formula	space group	method	result
CaPtSi	Pnma	r2SCAN+rVV10	width of the energy window where the principal components of Re ε differ in sign 0.00 eV; CIELAB chroma C*ab 17; CIE 1976 lightness (L*) 76; a* (CIE 1976 L*a*b*) 1; b* (yellowness/blueness) 17; minimum ħω_p over polarizations 3.51 eV
SrCd₇P	I4mm	r²SCAN	width of the energy window where the principal components of Re ε differ in sign 0.00 eV; CIELAB chroma C*ab 1; CIE 1976 lightness (L*) 84; a* (CIE 1976 L*a*b*) 0.00; b* (yellowness/blueness) -1; minimum ħω_p over polarizations 2.81 eV
SrAcTi2O6	Fm-3m	r²SCAN	width of the energy window where the principal components of Re ε differ in sign 0.00 eV
rock-salt ScBi	Fm-3m	r²SCAN	width of the energy window where the principal components of Re ε differ in sign 0.00 eV; CIELAB chroma C*ab 1; CIE 1976 lightness (L*) 74; a* (CIE 1976 L*a*b*) 1; b* (yellowness/blueness) -1; minimum ħω_p over polarizations 2.49 eV
PbBi₂Te₂	P3̄m1	r2SCAN+rVV10	width of the energy window where the principal components of Re ε differ in sign 0.00 eV; CIELAB chroma C*ab 3; CIE 1976 lightness (L*) 88; a* (CIE 1976 L*a*b*) -1; b* (yellowness/blueness) -3; planar-surface αs 36 %
ThRh2Si2	I4/mmm	r²SCAN	width of the energy window where the principal components of Re ε differ in sign 0.00 eV; CIELAB chroma C*ab 3; CIE 1976 lightness (L*) 74; a* (CIE 1976 L*a*b*) 2; b* (yellowness/blueness) 2; minimum ħω_p over polarizations 3.54 eV
SrNi₂Ge	P6₃/mmc	r²SCAN	width of the energy window where the principal components of Re ε differ in sign 0.88 eV; CIELAB chroma C*ab 3; CIE 1976 lightness (L*) 73; a* (CIE 1976 L*a*b*) 1; b* (yellowness/blueness) -3; minimum ħω_p over polarizations 1.62 eV
NiAuSb₂	P3̄m1	r²SCAN	width of the energy window where the principal components of Re ε differ in sign 0.00 eV; CIELAB chroma C*ab 4; CIE 1976 lightness (L*) 84; a* (CIE 1976 L*a*b*) 1; b* (yellowness/blueness) 4; minimum ħω_p over polarizations 5.03 eV
CaIn₂Sn	I4/mmm	r²SCAN	width of the energy window where the principal components of Re ε differ in sign 0.00 eV; CIELAB chroma C*ab 3; CIE 1976 lightness (L*) 89; a* (CIE 1976 L*a*b*) 1; b* (yellowness/blueness) -2; minimum ħω_p over polarizations 6.41 eV
Li₄Zn₅Si₃	P3m1	r2SCAN+rVV10	width of the energy window where the principal components of Re ε differ in sign 0.42 eV; CIELAB chroma C*ab 5; CIE 1976 lightness (L*) 79; a* (CIE 1976 L*a*b*) 0.00; b* (yellowness/blueness) -5; minimum ħω_p over polarizations 1.88 eV
Pt₃Ga₂Al₃Si	P3m1	r²SCAN	width of the energy window where the principal components of Re ε differ in sign 0.00 eV; CIELAB chroma C*ab 44; CIE 1976 lightness (L*) 91; a* (CIE 1976 L*a*b*) -8; b* (yellowness/blueness) 44; minimum ħω_p over polarizations 5.58 eV
Ca₂PtCd	Fm3̄m	r²SCAN	width of the energy window where the principal components of Re ε differ in sign 0.00 eV; CIELAB chroma C*ab 8; CIE 1976 lightness (L*) 74; a* (CIE 1976 L*a*b*) 4; b* (yellowness/blueness) 7; minimum ħω_p over polarizations 6.34 eV
Mg₆Ta₂CdC	P3̄m1	r²SCAN	width of the energy window where the principal components of Re ε differ in sign 0.00 eV; CIELAB chroma C*ab 4; CIE 1976 lightness (L*) 91; a* (CIE 1976 L*a*b*) 0.00; b* (yellowness/blueness) 4; minimum ħω_p over polarizations 4.08 eV
MgPt2ZnSn2	I-42d	r2SCAN+rVV10	width of the energy window where the principal components of Re ε differ in sign 0.00 eV; CIELAB chroma C*ab 43; CIE 1976 lightness (L*) 89; a* (CIE 1976 L*a*b*) -5; b* (yellowness/blueness) 43; minimum ħω_p over polarizations 6.90 eV
BaNb₄O₆	P4/mmm	r2SCAN+rVV10	width of the energy window where the principal components of Re ε differ in sign 0.00 eV; CIELAB chroma C*ab 14; CIE 1976 lightness (L*) 71; a* (CIE 1976 L*a*b*) -3; b* (yellowness/blueness) 13; minimum ħω_p over polarizations 2.98 eV
PdSbTe	P2₁3	r2SCAN+rVV10	width of the energy window where the principal components of Re ε differ in sign 0.00 eV; CIELAB chroma C*ab 7; CIE 1976 lightness (L*) 77; a* (CIE 1976 L*a*b*) 2; b* (yellowness/blueness) -7; minimum ħω_p over polarizations 3.77 eV
YCuSi	P6₃/mmc	r²SCAN	width of the energy window where the principal components of Re ε differ in sign 0.17 eV; CIELAB chroma C*ab 24; CIE 1976 lightness (L*) 74; a* (CIE 1976 L*a*b*) 9; b* (yellowness/blueness) 22; minimum ħω_p over polarizations 2.14 eV
SbP	R3m	r²SCAN	width of the energy window where the principal components of Re ε differ in sign 0.00 eV; CIELAB chroma C*ab 3; CIE 1976 lightness (L*) 82; a* (CIE 1976 L*a*b*) 1; b* (yellowness/blueness) -3; minimum ħω_p over polarizations 1.92 eV
CsCl-type YPd	-	r²SCAN	width of the energy window where the principal components of Re ε differ in sign 0.00 eV; CIELAB chroma C*ab 18; CIE 1976 lightness (L*) 76; a* (CIE 1976 L*a*b*) 5; b* (yellowness/blueness) 17; minimum ħω_p over polarizations 6.53 eV
Au₂Zn	I4/mmm	r²SCAN	width of the energy window where the principal components of Re ε differ in sign 0.00 eV; CIELAB chroma C*ab 16; CIE 1976 lightness (L*) 91; a* (CIE 1976 L*a*b*) 2; b* (yellowness/blueness) 16; minimum ħω_p over polarizations 8.55 eV
Ni₃Pb₂Se₂ shandite	-	r2SCAN+rVV10	width of the energy window where the principal components of Re ε differ in sign 0.00 eV; CIELAB chroma C*ab 1; CIE 1976 lightness (L*) 76; a* (CIE 1976 L*a*b*) -1; b* (yellowness/blueness) 0.00; minimum ħω_p over polarizations 2.18 eV
LiMgAgSn	F4̄3m	r²SCAN	width of the energy window where the principal components of Re ε differ in sign 0.00 eV; CIELAB chroma C*ab 9; CIE 1976 lightness (L*) 84; a* (CIE 1976 L*a*b*) -1; b* (yellowness/blueness) -9; minimum ħω_p over polarizations 4.37 eV
LuNiGa₄	Cmcm	r²SCAN	width of the energy window where the principal components of Re ε differ in sign 0.00 eV; CIELAB chroma C*ab 1; CIE 1976 lightness (L*) 83; a* (CIE 1976 L*a*b*) 0.00; b* (yellowness/blueness) 1; minimum ħω_p over polarizations 3.68 eV
HfAs₂	Pnma	r2SCAN+rVV10	width of the energy window where the principal components of Re ε differ in sign 0.00 eV; CIELAB chroma C*ab 1; CIE 1976 lightness (L*) 76; a* (CIE 1976 L*a*b*) -1; b* (yellowness/blueness) 0.00; minimum ħω_p over polarizations 1.17 eV